Rb2Al2As2O (C2/m) by r2SCAN => V/N 24.2 Å^3/atom
manganese carbodiimide (P-6m2), using the FeCN2 cell parameters by r2SCAN => net magnetization 0.00 μ_B/atom